Simulation summary

Q: What does v2-sregTM give for a neutral C vacancy (site 3 of 3) in Ta2W3C5 (Amm2) (30-atom cell)?
A: The density of states within about 0.4 eV of the Fermi level is 0.439 states/eV per atom.

Task: estimate the GGA-PBEsol result for the (100) surface plane of C4 Ta1 Zr4 (I4/m, no. 87) (d_slab = 7.3 Å).
Answer: surface energy 2.5 J/m²

Q: What does HSE06+D3(BJ) give for a two-dimensional crystal of Cl1 Zr1 (P-3m1, no. 164) (2L)?
A: The work function is 4.4 eV.

Task: estimate the GGA-PBEsol result for a Ti-for-Hf substitution (site 1 of 3) in C4 Hf5 N1 (C2/m, no. 12) (site fraction 1/15).
Answer: substitution energy 0.5 eV